DFT results

surface reaction Al(CH<sub>3</sub>)<sub>3</sub>Br_ads → Al(CH<sub>3</sub>)<sub>3</sub>_ads + Br_ads on Al<sub>3</sub>Sc(111), Al/Sc termination by harmonic transition-state theory on RPBE//rev-vdW-DF2 => log10 of the reverse rate constant in s⁻¹ at 300 °C, per site at unit coverages 9.9
fragmentation of surface-bound Mo(OH)Cl<sub>4</sub> into surface-bound MoCl<sub>4</sub> and OH on the (001) face of beta-Mo<sub>2</sub>N terminated by molybdenum and nitrogen by r²SCAN+rVV10//rev-vdW-DF2 (remark: the same calculation in rev-vdW-DF2 missed its lab check; may include the slab's own magnetism) => activation energy from the adsorbed reactant 0.97 eV
a-InGaZnO<sub>4</sub> at a low density of 5.53 g/cm³, 24 Ga atoms, non-defective cell, melt-quench realization 1 by DFT (r2SCAN) (remark: not checked against measurements; a learned potential made the glass) => one-sigma scatter of initial-state 1s BE shifts among Ga atoms 0.26 eV, initial-state min(E<sub>B</sub>) − ⟨E<sub>B</sub>⟩ for Ga 1s -0.69 eV, most positive initial-state Ga 1s chemical shift from the average binding energy of these gallium atoms 0.45 eV
gaseous CH2SiMe3⁻, singlet, anion of: trimethylsilylmethyl radical by ωB97X-D3(BJ) => zero-point energy correction 3.600 eV
gaseous CrF5, name: chromium pentafluoride by ωB97M-V//ωB97X-D3(BJ) (remark: not checked against measurements; a ground state's spin is unsure; spin-contaminated) => adiabatic ionisation potential (AIP) for forming the cation as weakly bound fragments 13.04 eV
bare (100) face of TiN vs. amorphous SiO<sub>2</sub> with 4.1 OH per nm², initial uptake of bis(cyclopentadienyl)dihydridomolybdenum after the inhibitor acetylacetone (enol) (100 Pa; a layer with a one-molecule gap in each cell wherever it stays), precursor pressure of 10 Pa by transition-state theory on rev-vdW-DF2//r²SCAN+rVV10 (no better than guessing on published processes) (remark: this method missed its lab check on sticking probabilities; first steps on ideal surfaces, not a film's selectivity; one patch of a glass that a learned potential made; the limits are for a further step that takes 1 s or no time; the slab has a lower form; this approach missed its lab check on selectivity; uptake on SiO2 may be too high; uptake on TiN(100) may be too low) => lower bound on log10 of the TiN(100):SiO<sub>2</sub> uptake-rate ratio at 150 °C -42.0, lower bound on log10 of the TiN(100):SiO<sub>2</sub> uptake-rate ratio at 250 °C -34.1, lower bound on log10 of the TiN(100):SiO<sub>2</sub> uptake-rate ratio at 350 °C -26.6, upper limit of log10 of the uptake rate on TiN(100) over that on SiO<sub>2</sub> at 150 °C -31.0, upper limit of log10 of the uptake rate on TiN(100) over that on SiO<sub>2</sub> at 250 °C -25.2, upper limit of log10 of the uptake rate on TiN(100) over that on SiO<sub>2</sub> at 350 °C -21.2
freestanding (001)-oriented HfO<sub>2</sub> thin film 6 cation layers thick, cut from the ferroelectric orthorhombic Pca2_1 phase, polar axis c, with 2 × (OH⁻ added on the positive face and H⁺ added on the negative face) per 26 Å² cell, faces named by its polarization as cut by one-shot HSE06 on r²SCAN+rVV10 orbitals and geometries (remark: not checked against measurements; the film left that phase as it relaxed, and what it became depends on the search; sensitive to the arrangement of H; the k-mesh can miss a band edge) => ionisation energy of the positively polarised face 7.47 eV, ionization energy of the negative polar surface 7.48 eV, electron affinity E<sub>vac</sub> − E<sub>C</sub> on the side with positive bound polarization charge 1.72 eV, χ (P⁻ surface) 1.72 eV, calculated band-gap energy (counting any surface states) 5.76 eV
one Mo atom on free-standing pristine monolayer 1H-MoS2, at 6% biaxial tension by HSE06+rVV10 on r²SCAN+rVV10 geometries (remark: the same calculation in r2SCAN+rVV10 missed its lab check; may not be converged) => transition-state energy relative to the isolated atom, for passage through the sheet -2.16 eV
P replacing one Ni atom at a depth of 3.8 Å in Ni-terminated δ-Ni<sub>2</sub>Si(100), lattice parameters b < a < c, P moves off the lattice site on relaxation by rev-vdW-DF2 => height h of P above the top atoms of the bare surface -1.87 angstrom, off-centre displacement of the phosphorus atom 1.91 angstrom, shortest P–Ni distance 2.19 angstrom, shortest P–Si distance 2.44 angstrom, P Bader charge -0.39 e, maximum host-atom displacement Δr<sub>max</sub> 1.13 angstrom
hydroxylated (111) surface of bixbyite-type In<sub>2</sub>O<sub>3</sub> with a bridging OH coverage of 3.4 nm⁻², surface O atom (bonded to H and 3 In; 0.3 Å below the surface's top heavy atom; one of 3 alike) by HSE06 ΔSCF on r²SCAN+rVV10 geometries => O 1s core ionization energy (vacuum-level reference, calibrated using one measured peak) 536.39 eV, O 1s CLS relative to the substrate component 2.57 eV
gaseous BCl2I by PBE0-D3(BJ) => μ 0.11 D, energy of the highest occupied molecular orbital -7.91 eV, calculated E<sub>gap</sub> (HOMO-LUMO) 5.86 eV, E<sub>ZPVE</sub> 17.8 kJ mol⁻¹, standard molar entropy at 298 K 319 J/(mol K), harmonic vibrational frequency of the most intense IR band 845 cm⁻¹
two-atom system of uncharged Nb and Xe in free space, lowest electronic state found, classical scattering, repulsive part of the potential, vs. center-of-mass energy by scalar-relativistic LDA (remark: not checked against measurements) => cross section for momentum transfer at an energy of 100 eV 5.78 Å², cross section for momentum transfer at an energy of 300 eV 3.59 Å², cross section for momentum transfer at an energy of 1000 eV 1.93 Å², cross section for momentum transfer at an energy of 3000 eV 1.04 Å²